Formula; Space group; Case; Method; Result
LaNi4Ga(010) surface; Cmmm, orthorhombic; slab: large; BEEF-vdW, on RPBE's structures; "adsorption energy ΔE_H calculated with the BEEF-vdW functional -0.45 eV; adsorption energy ΔE_N calculated with the BEEF-vdW functional -0.44 eV; E_ads(H) − E_ads(N) (BEEF-vdW) -0.01 eV"
KGaO2; I-42d; -; HSE06; calculated bandgap energy 4.89 eV
AgC2O2(102) surface; P2_1/c, monoclinic; -; r2SCAN+rVV10; surface energy per unit area 0.39 J/m^2
Ce2O2S; P-3m1, trigonal; -; r2SCAN+rVV10; calculated bandgap energy 0.44 eV
NaMgAlP2; P21/c; -; r2SCAN; total magnetic moment per atom 0.00 μB per atom
CsInSe2; C2/c, monoclinic; -; r2SCAN+rVV10; "ρ 4.78 g cm⁻³; energy above the convex hull of competing phases -73 meV atom⁻¹; E_coh per atom 3.36 eV/atom"
LiBa3LaSi2N6; Cc; -; r2SCAN; calculated lowest direct bandgap 1.85 eV
MnGa14SiAs16; Cm, monoclinic; -; r2SCAN; formation energy per atom -0.41 eV/atom
FeNiP; P4/nmm, tetragonal; -; r2SCAN; volume per atom 11.4 Å³ per atom
Ge3Ir2Te3; R-3, rhombohedral; interstitial H; the study of a defect (r2SCAN, against HSE06's band edges); E_f(defect) at EF = (EV + EC)/2 for the most favorable chemical potentials 1.20 eV
CuAl2SCl5; Pmna, orthorhombic; -; HSE06; calculated bandgap energy 4.52 eV
GaSn3I3Br2Cl4; P-3; -; HSE06+D3; "calculated lowest direct bandgap 2.81 eV; ρ 4.09 g cm⁻³"
BaSr2Cu2Sc2O5Se2; I4/mmm, tetragonal; -; r2SCAN; volume per atom 16.3 Å³ per atom
BaMg2Si2O7; C2/c, monoclinic; -; r2SCAN; formation energy per atom -3.15 eV/atom
double perovskite La2MgTiO6; -; -; PBEsol; "ρ 6.15 g cm⁻³; energy above the convex hull of competing phases -23 meV atom⁻¹"
Ti7C6N; C2/m, monoclinic; -; r2SCAN; volume per atom 10.0 Å³ per atom